Computed values

Q: What does harmonic transition-state theory on optB88-vdW//rev-vdW-DF2 give for the reaction Al(Me-amd)(CH3)* → Al(Me-amd)* + CH3* on Ru(10-11) (Me-amd: N,N'-dimethylacetamidinate) (remark: the same calculation in rev-vdW-DF2 missed its lab check on barriers)?
A: The log10 of the forward rate constant in s⁻¹ (200 °C) is 5.3, the log10 of the forward rate constant in s⁻¹ (300 °C) is 6.3, the log10 of the forward rate constant in s⁻¹ (400 °C) is 7.0 and the log10 of the backward rate constant in s⁻¹ (300 °C, per site at unit coverages) is 5.8.

Q: What does harmonic transition-state theory on rev-vdW-DF2 give for CHC* → CH* + C* on Mo(321) (remark: this method missed its lab check on barriers)?
A: The log10 of the forward rate constant in s⁻¹ (200 °C) is -0.5, the log10 of the forward rate constant in s⁻¹ (300 °C) is 1.9, the log10 of the forward rate constant in s⁻¹ (400 °C) is 3.6 and the log10 of the backward rate constant in s⁻¹ (300 °C, per site at unit coverages) is 3.5.